Relaxed structures from a DFT study of SiH3CH3 adsorbed on Si-terminated PtSi(011) (axes b < a < c) precovered with 4.4 PF3 per nm²

They can include metastable forms and reference structures, such as a clean host or a free molecule. Learned potentials proposed many of the starting structures, and made any amorphous part.

A slab (CF21H6P7Pt48Si49), relaxed in rev-vdW-DF2 with the first 48 atoms held:
132
Lattice="13.2958 0 0 -5.9615 11.8844 0 0 0 30" pbc="T T F"
Si 6.135 1.099 6
Si 12.101 1.52 6
Si 1.321 4.07 6
Si 7.286 4.491 6
Si -3.494 7.041 6
Si 2.472 7.462 6
Si 4.988 10.012 6
Si -2.342 10.433 6
Pt 3.877 0.831 6.859
Pt 8.06 2.352 6.859
Pt -0.938 3.802 6.859
Pt 3.245 5.323 6.859
Pt 7.544 6.773 6.859
Pt -1.569 8.294 6.859
Pt 2.729 9.744 6.859
Pt 6.912 11.265 6.859
Pt 10.164 0.376 7.21
Pt 1.167 1.826 7.21
Pt 5.35 3.347 7.21
Pt 9.648 4.797 7.21
Pt 0.535 6.318 7.21
Pt 4.834 7.768 7.21
Pt -4.279 9.289 7.21
Pt 0.019 10.739 7.21
Si 7.906 0.108 8.069
Si 10.422 2.658 8.069
Si 3.091 3.079 8.069
Si 5.607 5.629 8.069
Si -1.723 6.051 8.069
Si 0.793 8.601 8.069
Si 6.758 9.022 8.069
Si -4.021 11.572 8.069
Si 4.608 0.151 9.099
Si 7.124 2.701 9.099
Si -0.206 3.122 9.099
Si 2.31 5.672 9.099
Si 8.275 6.093 9.099
Si -2.505 8.643 9.099
Si 3.461 9.065 9.099
Si 5.977 11.615 9.099
Pt 0.567 0.984 9.958
Pt 4.866 2.433 9.958
Pt 9.049 3.955 9.958
Pt 0.051 5.405 9.958
Pt 4.234 6.926 9.958
Pt 8.533 8.376 9.958
Pt -0.58 9.897 9.958
Pt 3.719 11.347 9.958
Pt -2.678 6.435 10.245
Pt 6.964 0.497 10.348
Pt 11.135 1.959 10.284
Pt 2.152 3.457 10.305
Pt 6.338 4.936 10.262
Pt 1.548 7.888 10.274
Pt 5.801 9.409 10.256
Pt -3.273 10.859 10.273
Si -1.93 4.269 11.044
Si 6.529 7.245 11.03
Si 1.729 10.208 11.047
Si 2.903 1.29 11.09
Si -0.683 7.568 11.094
Si 7.804 10.535 11.115
Si 8.895 1.704 11.285
Si 4.096 4.639 11.259
Si -0.419 1.169 12.249
Si 5.608 1.616 12.246
Si 4.426 10.578 12.25
Si 8.084 4.122 12.295
Si 0.803 4.58 12.267
Si 3.255 7.112 12.306
Si 9.193 7.609 12.276
Si -1.585 10.109 12.276
Pt 10.058 5.402 12.891
Pt 5.218 8.386 12.934
Pt 1.644 2.412 13.011
Pt 5.728 3.893 12.991
Pt 10.518 0.979 13.071
Pt -1.133 3.324 13.07
Pt 7.286 6.311 13.05
Pt 0.933 6.838 13.072
Pt 2.454 9.312 13.149
Pt 0.432 11.357 13.093
Pt 3.659 0.379 13.19
Pt -1.773 7.819 13.204
Pt -3.889 9.826 13.159
Pt 6.728 10.792 13.239
Pt 3.136 4.946 13.637
Pt 7.934 2.067 13.772
Si 1.363 0.158 13.945
Si 0.192 9.045 13.953
Si 2.708 11.605 13.97
Si -1.12 5.583 14.138
Si 3.949 2.599 14.164
Si 7.363 8.534 14.207
Si 10.077 3.356 14.277
Si 5.226 6.285 14.255
P 2.453 5.085 15.793
P 7.239 2.468 15.875
P -0.501 9.533 16.056
P 3.577 11.056 16.113
P 1.101 0.543 16.178
F 1.186 4.26 16.231
P -2.252 4.66 16.178
P 6.196 7.537 16.206
F 6.558 3.815 16.303
F -1.785 10.394 16.288
F 2.07 6.471 16.424
F 5.069 11.375 16.439
F 6.214 1.46 16.521
F 3.509 9.543 16.488
F -0.129 1.371 16.651
F 9.674 5.221 16.77
F 2.25 1.3 16.92
F 3.436 4.58 16.911
F 7.276 6.608 16.898
F 8.334 2.429 17.01
F -0.804 8.325 16.991
F 0.513 10.322 16.96
F 11.309 3.366 17.089
F 6.429 8.881 17.084
F -5 11.159 17.072
F -1.358 5.589 17.169
F 4.955 7.123 17.171
F 2.896 11.671 17.38
H 4.507 0.73 18.385
H -2.704 9.896 19.078
C 4.679 0.378 19.412
H -0.3 11.768 19.441
H -3.972 11.781 19.907
Si -2.645 11.097 19.967
H 4.727 1.261 20.066
H -2.415 10.635 21.366

A slab (CF21H6P7Pt48Si49), relaxed in rev-vdW-DF2 with the first 48 atoms held:
132
Lattice="13.2958 0 0 -5.9615 11.8844 0 0 0 30" pbc="T T F"
Si 6.135 1.099 6
Si 12.101 1.52 6
Si 1.321 4.07 6
Si 7.286 4.491 6
Si -3.494 7.041 6
Si 2.472 7.462 6
Si 4.988 10.012 6
Si -2.342 10.433 6
Pt 3.877 0.831 6.859
Pt 8.06 2.352 6.859
Pt -0.938 3.802 6.859
Pt 3.245 5.323 6.859
Pt 7.544 6.773 6.859
Pt -1.569 8.294 6.859
Pt 2.729 9.744 6.859
Pt 6.912 11.265 6.859
Pt 10.164 0.376 7.21
Pt 1.167 1.826 7.21
Pt 5.35 3.347 7.21
Pt 9.648 4.797 7.21
Pt 0.535 6.318 7.21
Pt 4.834 7.768 7.21
Pt -4.279 9.289 7.21
Pt 0.019 10.739 7.21
Si 7.906 0.108 8.069
Si 10.422 2.658 8.069
Si 3.091 3.079 8.069
Si 5.607 5.629 8.069
Si -1.723 6.051 8.069
Si 0.793 8.601 8.069
Si 6.758 9.022 8.069
Si -4.021 11.572 8.069
Si 4.608 0.151 9.099
Si 7.124 2.701 9.099
Si -0.206 3.122 9.099
Si 2.31 5.672 9.099
Si 8.275 6.093 9.099
Si -2.505 8.643 9.099
Si 3.461 9.065 9.099
Si 5.977 11.615 9.099
Pt 0.567 0.984 9.958
Pt 4.866 2.433 9.958
Pt 9.049 3.955 9.958
Pt 0.051 5.405 9.958
Pt 4.234 6.926 9.958
Pt 8.533 8.376 9.958
Pt -0.58 9.897 9.958
Pt 3.719 11.347 9.958
Pt 6.349 4.93 10.244
Pt 6.971 0.517 10.287
Pt 11.154 1.956 10.276
Pt 2.162 3.459 10.292
Pt -2.66 6.457 10.278
Pt 1.52 7.893 10.276
Pt 5.819 9.417 10.271
Pt -3.288 10.866 10.258
Si -1.916 4.272 11.018
Si 6.567 7.235 11.009
Si 1.736 10.214 11.011
Si 2.886 1.285 11.067
Si 8.93 1.648 11.289
Si 4.12 4.61 11.252
Si -0.7 7.585 11.293
Si 7.785 10.55 11.264
Si 5.632 1.598 12.225
Si 9.297 7.542 12.248
Si 4.457 10.493 12.221
Si -0.364 1.104 12.287
Si 8.143 4.068 12.305
Si 0.826 4.543 12.261
Si 3.271 7.024 12.306
Si -1.527 10.04 12.314
Pt 10.142 5.375 12.911
Pt 5.284 8.307 12.877
Pt 0.492 11.317 12.918
Pt 10.542 0.851 13.023
Pt 1.674 2.378 12.988
Pt -1.132 3.263 13.016
Pt 5.771 3.861 12.975
Pt 7.355 6.243 13.004
Pt 2.51 9.207 13.001
Pt -3.886 9.799 13.034
Pt 3.676 0.323 13.096
Pt 0.915 6.793 13.061
Pt 3.169 4.885 13.617
Pt 6.767 10.813 13.594
Pt 7.998 1.971 13.692
Pt -1.641 7.915 13.67
Si -1.021 5.473 14.15
Si 7.434 8.422 14.15
Si 2.643 11.411 14.13
Si 1.522 0.224 14.191
Si 3.999 2.524 14.181
Si 5.271 6.21 14.219
Si 10.107 3.272 14.264
Si 0.471 9.21 14.262
P 6.056 11.13 15.736
P 7.284 2.238 15.819
P 2.49 4.962 15.779
P -2.285 8.336 15.8
F 11.338 0.582 16.186
F 1.31 4.025 16.212
P -2.089 4.42 16.192
P 6.371 7.299 16.193
F -2.69 9.798 16.206
P 1.624 10.301 16.202
F 6.584 3.558 16.285
F 4.995 10.125 16.312
F 6.23 1.21 16.369
F 1.992 6.302 16.411
F -3.509 7.559 16.397
H 2.549 0.938 16.531
F 7.299 6.098 16.644
F 2.36 8.996 16.722
F -1.417 3.123 16.814
F 3.533 4.55 16.879
F -1.244 8.076 16.938
F 7.138 11.054 16.868
F 8.354 2.139 16.956
F 9.875 4.577 17.069
F -1.281 5.423 17.178
F 5.11 7.076 17.169
F 7.013 8.371 17.22
F 0.34 10.358 17.166
F 2.444 11.294 17.189
Si 2.449 0.948 18.038
H 1.317 1.86 18.383
H 4.36 2.5 18.449
H -3.856 11.446 18.467
H 4.866 0.797 18.593
C 4.059 1.509 18.816
H 3.95 1.568 19.908

A slab (CF21H6P7Pt48Si49), relaxed in rev-vdW-DF2 with the first 48 atoms held:
132
Lattice="13.2958 0 0 -5.9615 11.8844 0 0 0 30" pbc="T T F"
Si 6.135 1.099 6
Si 12.101 1.52 6
Si 1.321 4.07 6
Si 7.286 4.491 6
Si -3.494 7.041 6
Si 2.472 7.462 6
Si 4.988 10.012 6
Si -2.342 10.433 6
Pt 3.877 0.831 6.859
Pt 8.06 2.352 6.859
Pt -0.938 3.802 6.859
Pt 3.245 5.323 6.859
Pt 7.544 6.773 6.859
Pt -1.569 8.294 6.859
Pt 2.729 9.744 6.859
Pt 6.912 11.265 6.859
Pt 10.164 0.376 7.21
Pt 1.167 1.826 7.21
Pt 5.35 3.347 7.21
Pt 9.648 4.797 7.21
Pt 0.535 6.318 7.21
Pt 4.834 7.768 7.21
Pt -4.279 9.289 7.21
Pt 0.019 10.739 7.21
Si 7.906 0.108 8.069
Si 10.422 2.658 8.069
Si 3.091 3.079 8.069
Si 5.607 5.629 8.069
Si -1.723 6.051 8.069
Si 0.793 8.601 8.069
Si 6.758 9.022 8.069
Si -4.021 11.572 8.069
Si 4.608 0.151 9.099
Si 7.124 2.701 9.099
Si -0.206 3.122 9.099
Si 2.31 5.672 9.099
Si 8.275 6.093 9.099
Si -2.505 8.643 9.099
Si 3.461 9.065 9.099
Si 5.977 11.615 9.099
Pt 0.567 0.984 9.958
Pt 4.866 2.433 9.958
Pt 9.049 3.955 9.958
Pt 0.051 5.405 9.958
Pt 4.234 6.926 9.958
Pt 8.533 8.376 9.958
Pt -0.58 9.897 9.958
Pt 3.719 11.347 9.958
Pt 6.349 4.93 10.244
Pt 6.971 0.517 10.287
Pt 11.154 1.956 10.276
Pt 2.162 3.46 10.291
Pt -2.66 6.456 10.278
Pt 1.52 7.893 10.276
Pt 5.819 9.417 10.271
Pt -3.288 10.866 10.258
Si -1.916 4.271 11.018
Si 6.567 7.235 11.009
Si 1.737 10.213 11.011
Si 2.884 1.286 11.067
Si 8.931 1.647 11.29
Si 4.12 4.612 11.251
Si -0.701 7.585 11.293
Si 7.785 10.551 11.263
Si 5.632 1.596 12.224
Si 9.298 7.542 12.247
Si 4.457 10.494 12.222
Si -0.36 1.103 12.291
Si 8.143 4.067 12.305
Si 0.825 4.543 12.261
Si 3.271 7.025 12.305
Si -1.528 10.04 12.314
Pt 10.142 5.375 12.91
Pt 5.285 8.307 12.877
Pt 0.491 11.316 12.917
Pt 10.542 0.852 13.025
Pt 1.675 2.38 12.988
Pt -1.132 3.262 13.016
Pt 5.771 3.861 12.973
Pt 7.355 6.242 13.004
Pt 2.51 9.208 13.002
Pt -3.887 9.798 13.032
Pt 3.673 0.322 13.095
Pt 0.914 6.794 13.061
Pt 3.17 4.887 13.616
Pt 6.768 10.812 13.589
Pt 7.996 1.97 13.694
Pt -1.642 7.915 13.669
Si -1.021 5.473 14.149
Si 7.435 8.423 14.149
Si 2.643 11.413 14.131
Si 1.524 0.228 14.207
Si 3.998 2.525 14.171
Si 5.272 6.211 14.218
Si 10.106 3.27 14.264
Si 0.471 9.21 14.263
P 6.068 11.13 15.736
P 7.276 2.24 15.819
P 2.491 4.968 15.778
P -2.285 8.337 15.799
F 11.356 0.586 16.186
F 1.294 4.051 16.206
P -2.092 4.421 16.192
P 6.375 7.296 16.193
F -2.696 9.796 16.203
P 1.624 10.306 16.203
F 6.574 3.561 16.281
F 5.004 10.13 16.316
F 6.219 1.214 16.368
F 2.016 6.315 16.413
F -3.506 7.554 16.398
H 2.743 1.177 16.544
F 7.309 6.097 16.637
F 2.362 9.003 16.724
F -1.414 3.127 16.814
F 3.526 4.535 16.877
F -1.242 8.081 16.936
F 7.152 11.05 16.864
F 8.343 2.143 16.959
F 9.872 4.572 17.069
F -1.289 5.429 17.178
F 5.119 7.061 17.173
F 7.014 8.367 17.221
F 0.341 10.364 17.166
F 2.444 11.301 17.188
Si 2.568 1.072 18.038
H 1.404 1.935 18.399
H -3.728 11.537 18.352
H 4.427 2.624 18.638
H 4.961 0.924 18.696
C 4.13 1.606 18.926
H 3.971 1.593 20.014

A slab (CF21H6P7Pt48Si49), relaxed in rev-vdW-DF2 with the first 48 atoms held:
132
Lattice="13.2958 0 0 -5.9615 11.8844 0 0 0 30" pbc="T T F"
Si 6.135 1.099 6
Si 12.101 1.52 6
Si 1.321 4.07 6
Si 7.286 4.491 6
Si -3.494 7.041 6
Si 2.472 7.462 6
Si 4.988 10.012 6
Si -2.342 10.433 6
Pt 3.877 0.831 6.859
Pt 8.06 2.352 6.859
Pt -0.938 3.802 6.859
Pt 3.245 5.323 6.859
Pt 7.544 6.773 6.859
Pt -1.569 8.294 6.859
Pt 2.729 9.744 6.859
Pt 6.912 11.265 6.859
Pt 10.164 0.376 7.21
Pt 1.167 1.826 7.21
Pt 5.35 3.347 7.21
Pt 9.648 4.797 7.21
Pt 0.535 6.318 7.21
Pt 4.834 7.768 7.21
Pt -4.279 9.289 7.21
Pt 0.019 10.739 7.21
Si 7.906 0.108 8.069
Si 10.422 2.658 8.069
Si 3.091 3.079 8.069
Si 5.607 5.629 8.069
Si -1.723 6.051 8.069
Si 0.793 8.601 8.069
Si 6.758 9.022 8.069
Si -4.021 11.572 8.069
Si 4.608 0.151 9.099
Si 7.124 2.701 9.099
Si -0.206 3.122 9.099
Si 2.31 5.672 9.099
Si 8.275 6.093 9.099
Si -2.505 8.643 9.099
Si 3.461 9.065 9.099
Si 5.977 11.615 9.099
Pt 0.567 0.984 9.958
Pt 4.866 2.433 9.958
Pt 9.049 3.955 9.958
Pt 0.051 5.405 9.958
Pt 4.234 6.926 9.958
Pt 8.533 8.376 9.958
Pt -0.58 9.897 9.958
Pt 3.719 11.347 9.958
Pt -2.669 6.438 10.242
Pt 1.552 7.88 10.249
Pt 6.971 0.482 10.299
Pt 11.156 1.959 10.26
Pt 2.151 3.492 10.295
Pt 6.328 4.923 10.284
Pt 5.811 9.428 10.293
Pt -3.309 10.869 10.297
Si 2.887 1.309 11.029
Si -1.923 4.262 11.034
Si 6.537 7.254 11.001
Si -0.672 7.564 11.102
Si 1.755 10.194 11.074
Si 8.92 1.657 11.252
Si 4.103 4.622 11.304
Si 7.774 10.553 11.306
Si -1.608 10.045 12.247
Si 4.484 10.527 12.24
Si -0.365 1.141 12.293
Si 5.596 1.592 12.25
Si 8.06 4.068 12.282
Si 0.795 4.586 12.27
Si 3.274 7.103 12.296
Si 9.208 7.591 12.26
Pt 1.645 2.42 12.936
Pt 10.042 5.373 12.855
Pt 3.657 0.309 13.036
Pt 10.559 0.916 12.997
Pt 7.292 6.248 12.978
Pt 0.958 6.837 13.035
Pt 5.287 8.365 12.958
Pt 0.469 11.307 12.981
Pt -1.142 3.316 13.058
Pt 5.703 3.828 13.08
Pt -1.755 7.789 13.222
Pt 2.515 9.28 13.164
Pt -3.943 9.8 13.175
Pt 7.955 1.954 13.628
Pt 3.16 4.974 13.697
Pt 6.8 10.912 13.661
Si 0.222 9.039 13.915
Si 2.78 11.496 14.095
Si 3.764 2.531 14.179
Si 10.057 3.301 14.226
Si -1.17 5.544 14.173
Si 5.272 6.253 14.249
Si 7.435 8.459 14.194
Si 1.594 0.31 14.276
P 7.302 2.063 15.795
P 2.49 5.465 15.801
P 6.158 11.353 15.795
P -0.104 9.411 16.145
F 11.906 0.968 16.201
F 6.11 1.137 16.234
P 2.62 1.453 16.234
P 10.899 4.646 16.167
F 2.587 6.974 16.247
P 6.509 7.139 16.154
F 1.034 5.168 16.305
F 6.828 3.408 16.433
F 4.835 10.753 16.392
F -1.436 10.096 16.559
F 7.958 6.702 16.657
F 1.396 2.306 16.787
F 8.344 1.62 16.883
F 0.934 10.291 16.903
F 7.152 10.953 16.94
F -1.372 3.734 16.956
F 3.277 4.825 16.991
F -2.184 6.024 16.978
F -0.132 8.142 17.046
F 2.528 0.137 17.149
F 9.595 4.299 17.054
F 6.168 8.399 17.074
F 3.708 2.098 17.24
F 5.786 6.116 17.184
H 3.549 8.804 17.949
H 2.139 8.75 19.04
C 3.23 8.888 18.997
H 3.455 9.909 19.34
H 3.773 6.231 19.595
H 5.57 7.799 20.044
Si 4.091 7.609 20.073
H 3.624 7.736 21.486

A slab (CF21H6P7Pt48Si49), relaxed in rev-vdW-DF2 with the first 48 atoms held:
132
Lattice="13.2958 0 0 -5.9615 11.8844 0 0 0 30" pbc="T T F"
Si 6.135 1.099 6
Si 12.101 1.52 6
Si 1.321 4.07 6
Si 7.286 4.491 6
Si -3.494 7.041 6
Si 2.472 7.462 6
Si 4.988 10.012 6
Si -2.342 10.433 6
Pt 3.877 0.831 6.859
Pt 8.06 2.352 6.859
Pt -0.938 3.802 6.859
Pt 3.245 5.323 6.859
Pt 7.544 6.773 6.859
Pt -1.569 8.294 6.859
Pt 2.729 9.744 6.859
Pt 6.912 11.265 6.859
Pt 10.164 0.376 7.21
Pt 1.167 1.826 7.21
Pt 5.35 3.347 7.21
Pt 9.648 4.797 7.21
Pt 0.535 6.318 7.21
Pt 4.834 7.768 7.21
Pt -4.279 9.289 7.21
Pt 0.019 10.739 7.21
Si 7.906 0.108 8.069
Si 10.422 2.658 8.069
Si 3.091 3.079 8.069
Si 5.607 5.629 8.069
Si -1.723 6.051 8.069
Si 0.793 8.601 8.069
Si 6.758 9.022 8.069
Si -4.021 11.572 8.069
Si 4.608 0.151 9.099
Si 7.124 2.701 9.099
Si -0.206 3.122 9.099
Si 2.31 5.672 9.099
Si 8.275 6.093 9.099
Si -2.505 8.643 9.099
Si 3.461 9.065 9.099
Si 5.977 11.615 9.099
Pt 0.567 0.984 9.958
Pt 4.866 2.433 9.958
Pt 9.049 3.955 9.958
Pt 0.051 5.405 9.958
Pt 4.234 6.926 9.958
Pt 8.533 8.376 9.958
Pt -0.58 9.897 9.958
Pt 3.719 11.347 9.958
Pt 5.81 9.4 10.246
Pt 6.965 0.517 10.321
Pt 11.142 1.962 10.286
Pt 2.157 3.45 10.299
Pt 6.339 4.929 10.258
Pt -2.668 6.451 10.28
Pt 1.518 7.896 10.272
Pt -3.262 10.857 10.252
Si -1.916 4.278 11.035
Si 6.55 7.232 11.036
Si 1.697 10.216 11.041
Si 2.914 1.28 11.078
Si 7.814 10.533 11.107
Si 8.908 1.694 11.274
Si 4.105 4.629 11.254
Si -0.716 7.595 11.268
Si -0.398 1.139 12.249
Si 5.645 1.609 12.245
Si 4.456 10.561 12.227
Si 8.114 4.124 12.296
Si 0.816 4.561 12.258
Si 3.252 7.078 12.292
Si 9.263 7.564 12.256
Si -1.49 10.064 12.309
Pt 10.12 5.392 12.915
Pt 5.224 8.362 12.898
Pt 1.663 2.39 12.999
Pt -1.119 3.287 13.042
Pt 5.75 3.89 12.996
Pt 0.909 6.831 13.035
Pt -3.836 9.812 13.034
Pt 10.543 0.947 13.086
Pt 7.331 6.299 13.056
Pt 2.467 9.264 13.072
Pt 0.478 11.344 13.087
Pt 3.702 0.359 13.161
Pt 6.752 10.768 13.245
Pt 3.143 4.932 13.621
Pt -1.693 7.899 13.598
Pt 7.957 2.047 13.726
Si 1.408 0.124 13.924
Si 2.728 11.569 13.927
Si 3.958 2.579 14.13
Si -1.05 5.506 14.163
Si 5.247 6.264 14.232
Si 7.337 8.523 14.184
Si 10.097 3.314 14.268
Si 0.416 9.147 14.335
P -2.294 8.453 15.727
P 7.27 2.413 15.84
P 2.491 5.031 15.787
P 3.141 10.935 16.134
P 1.11 0.471 16.159
F 1.283 4.13 16.236
P -2.184 4.452 16.21
P 6.167 7.545 16.175
F -2.283 9.972 16.153
F 6.851 3.839 16.329
F -3.701 8.066 16.313
F 6.071 1.581 16.425
F 2.039 6.389 16.428
F 3.535 9.455 16.395
F -0.191 1.204 16.595
F 9.826 5.175 16.815
F 4.318 11.68 16.828
F 2.184 1.286 16.946
F 3.521 4.576 16.882
F 7.232 6.627 16.902
F -1.413 7.899 16.903
F 8.322 2.095 16.976
F 6.375 8.905 17.035
F -4.938 11.069 17.034
F 11.168 3.105 17.086
F 4.907 7.141 17.116
F -1.158 5.178 17.235
F 2.004 11.118 17.186
H 1.158 8.369 17.87
C 1.038 8.426 18.961
H 0.58 9.396 19.203
H 0.333 7.635 19.257
H 3.654 9.264 19.389
H 3.273 6.877 19.556
Si 2.684 8.219 19.839
H 2.509 8.359 21.315

A slab (CF21H6P7Pt48Si49), relaxed in rev-vdW-DF2 with the first 48 atoms held:
132
Lattice="13.2958 0 0 -5.9615 11.8844 0 0 0 30" pbc="T T F"
Si 6.135 1.098 6
Si 12.1 1.52 6
Si 1.321 4.07 6
Si 7.286 4.491 6
Si -3.494 7.041 6
Si 2.472 7.462 6
Si 4.988 10.012 6
Si -2.342 10.433 6
Pt 3.877 0.831 6.859
Pt 8.06 2.352 6.859
Pt -0.938 3.802 6.859
Pt 3.245 5.323 6.859
Pt 7.544 6.773 6.859
Pt -1.569 8.294 6.859
Pt 2.729 9.744 6.859
Pt 6.912 11.265 6.859
Pt 10.164 0.376 7.21
Pt 1.167 1.826 7.21
Pt 5.35 3.347 7.21
Pt 9.648 4.797 7.21
Pt 0.535 6.318 7.21
Pt 4.834 7.768 7.21
Pt -4.279 9.289 7.21
Pt 0.02 10.739 7.21
Si 7.906 0.108 8.069
Si 10.422 2.658 8.069
Si 3.091 3.08 8.069
Si 5.607 5.629 8.069
Si -1.723 6.051 8.069
Si 0.793 8.6 8.069
Si 6.758 9.022 8.069
Si -4.021 11.572 8.069
Si 4.608 0.151 9.099
Si 7.124 2.701 9.099
Si -0.206 3.122 9.099
Si 2.31 5.672 9.099
Si 8.275 6.093 9.099
Si -2.505 8.643 9.099
Si 3.461 9.064 9.099
Si 5.977 11.614 9.099
Pt 0.567 0.984 9.958
Pt 4.866 2.434 9.958
Pt 9.049 3.955 9.958
Pt 0.051 5.405 9.958
Pt 4.234 6.926 9.958
Pt 8.533 8.376 9.958
Pt -0.58 9.897 9.958
Pt 3.718 11.347 9.958
Pt -2.671 6.428 10.248
Pt 6.971 0.479 10.3
Pt 11.153 1.958 10.258
Pt 2.146 3.482 10.278
Pt 6.332 4.926 10.271
Pt 1.552 7.886 10.252
Pt 5.818 9.431 10.321
Pt -3.301 10.876 10.286
Si 2.9 1.308 11.034
Si -1.932 4.261 11.036
Si 6.512 7.245 11.038
Si -0.667 7.561 11.107
Si 1.767 10.193 11.078
Si 8.918 1.659 11.257
Si 4.099 4.623 11.27
Si 7.76 10.607 11.273
Si 9.274 7.588 12.226
Si 4.496 10.525 12.245
Si -0.373 1.154 12.296
Si 5.63 1.59 12.258
Si 8.071 4.105 12.292
Si 0.78 4.593 12.256
Si 3.325 7.091 12.309
Si -1.544 10.052 12.25
Pt 1.635 2.422 12.906
Pt 10.042 5.389 12.904
Pt 3.694 0.316 13.043
Pt 10.56 0.921 12.998
Pt 5.727 3.858 13.033
Pt 0.983 6.837 13.035
Pt 0.517 11.305 13
Pt -1.153 3.329 13.058
Pt 7.287 6.293 13.068
Pt 5.295 8.374 13.084
Pt -3.9 9.858 13.084
Pt -1.726 7.795 13.244
Pt 2.557 9.272 13.16
Pt 7.955 1.964 13.628
Pt 3.129 4.925 13.607
Pt 6.806 10.959 13.724
Si 7.543 8.596 13.927
Si 0.266 9.034 13.919
Si 2.806 11.494 14.133
Si 3.752 2.53 14.167
Si 10.061 3.293 14.239
Si -1.136 5.552 14.189
Si 1.607 0.339 14.256
Si 5.235 6.18 14.322
P 2.557 5.482 15.743
P 7.285 2.085 15.787
P 6.12 11.319 15.84
F 2.498 7.006 16.146
P 7.942 7.958 16.139
P -0.051 9.4 16.144
F 6.053 1.207 16.225
P 2.583 1.487 16.193
P 10.991 4.571 16.187
F 11.649 0.857 16.331
F 6.855 3.45 16.426
F 1.184 5.03 16.36
F 8.36 6.486 16.41
F 4.929 10.476 16.424
F -1.36 10.142 16.532
F 1.256 2.118 16.813
F -4.191 8.723 16.836
F 8.294 1.606 16.893
F -1.234 3.652 16.904
F 3.494 4.998 16.908
F 1.006 10.23 16.938
F 2.733 0.131 17.045
F -2.092 5.929 17.046
F -0.156 8.132 17.042
F 7.177 11.009 16.974
F 9.739 4.162 17.136
F 3.551 2.269 17.24
F 6.799 8.122 17.189
H 5 0.399 18.654
H -2.407 9.606 19.174
H 0.118 11.27 19.651
C -0.82 11.844 19.65
Si -2.278 10.757 20.119
H -3.555 11.529 20.093
H 5.253 0.785 20.368
H -2.091 10.2 21.492

A slab (F21P7Pt48Si48), relaxed in rev-vdW-DF2 with the first 48 atoms held:
124
Lattice="13.2958 0 0 -5.9615 11.8844 0 0 0 30" pbc="T T F"
Si 6.135 1.099 6
Si 12.101 1.52 6
Si 1.321 4.07 6
Si 7.286 4.491 6
Si -3.494 7.041 6
Si 2.472 7.462 6
Si 4.988 10.012 6
Si -2.342 10.433 6
Pt 3.877 0.831 6.859
Pt 8.06 2.352 6.859
Pt -0.938 3.802 6.859
Pt 3.245 5.323 6.859
Pt 7.544 6.773 6.859
Pt -1.569 8.294 6.859
Pt 2.729 9.744 6.859
Pt 6.912 11.265 6.859
Pt 10.164 0.376 7.21
Pt 1.167 1.826 7.21
Pt 5.35 3.347 7.21
Pt 9.648 4.797 7.21
Pt 0.535 6.318 7.21
Pt 4.834 7.768 7.21
Pt -4.279 9.289 7.21
Pt 0.019 10.739 7.21
Si 7.906 0.108 8.069
Si 10.422 2.658 8.069
Si 3.091 3.079 8.069
Si 5.607 5.629 8.069
Si -1.723 6.051 8.069
Si 0.793 8.601 8.069
Si 6.758 9.022 8.069
Si -4.021 11.572 8.069
Si 4.608 0.151 9.099
Si 7.124 2.701 9.099
Si -0.206 3.122 9.099
Si 2.31 5.672 9.099
Si 8.275 6.093 9.099
Si -2.505 8.643 9.099
Si 3.461 9.065 9.099
Si 5.977 11.615 9.099
Pt 0.567 0.984 9.958
Pt 4.866 2.433 9.958
Pt 9.049 3.955 9.958
Pt 0.051 5.405 9.958
Pt 4.234 6.926 9.958
Pt 8.533 8.376 9.958
Pt -0.58 9.897 9.958
Pt 3.719 11.347 9.958
Pt 6.349 4.93 10.243
Pt 6.97 0.518 10.286
Pt 11.153 1.956 10.274
Pt 2.163 3.46 10.289
Pt -2.659 6.456 10.277
Pt 1.52 7.892 10.275
Pt 5.819 9.416 10.269
Pt -3.288 10.864 10.254
Si -1.915 4.271 11.016
Si 6.567 7.234 11.008
Si 1.736 10.214 11.009
Si 2.882 1.284 11.072
Si 8.931 1.646 11.291
Si 4.12 4.61 11.251
Si -0.701 7.586 11.293
Si 7.784 10.552 11.258
Si 5.635 1.597 12.225
Si 9.299 7.539 12.247
Si 4.456 10.493 12.22
Si -0.356 1.102 12.292
Si 8.144 4.063 12.308
Si 0.824 4.544 12.261
Si 3.271 7.022 12.306
Si -1.53 10.043 12.315
Pt 10.143 5.372 12.908
Pt 5.284 8.306 12.873
Pt 0.49 11.316 12.917
Pt 10.544 0.849 13.025
Pt 1.675 2.383 12.988
Pt -1.132 3.26 13.012
Pt 5.773 3.861 12.973
Pt 7.356 6.24 13.002
Pt 2.509 9.205 12.996
Pt -3.889 9.799 13.021
Pt 3.672 0.325 13.106
Pt 0.914 6.795 13.06
Pt 3.171 4.884 13.617
Pt 6.771 10.812 13.582
Pt 7.997 1.965 13.698
Pt -1.643 7.916 13.668
Si -1.02 5.472 14.146
Si 7.434 8.423 14.142
Si 2.644 11.409 14.128
Si 1.521 0.234 14.218
Si 4.006 2.528 14.169
Si 5.272 6.212 14.217
Si 10.106 3.268 14.262
Si 0.472 9.208 14.262
P 6.085 11.129 15.735
P 7.287 2.232 15.83
P 2.501 4.951 15.785
P -2.296 8.331 15.797
F 11.371 0.584 16.184
F 1.33 4.004 16.221
P -2.089 4.422 16.186
P 6.376 7.302 16.189
F -2.724 9.784 16.207
P 1.645 10.289 16.198
F 6.599 3.561 16.284
F 5.023 10.128 16.316
F 6.232 1.216 16.397
F 1.993 6.287 16.416
F -3.51 7.533 16.386
F 7.299 6.097 16.636
F 2.399 8.986 16.698
F -1.417 3.125 16.809
F 3.554 4.548 16.875
F -1.253 8.08 16.934
F 7.172 11.052 16.86
F 8.367 2.136 16.958
F 9.876 4.582 17.062
F -1.278 5.424 17.171
F 5.114 7.089 17.163
F 7.029 8.369 17.213
F 0.375 10.328 17.174
F 2.469 11.285 17.177
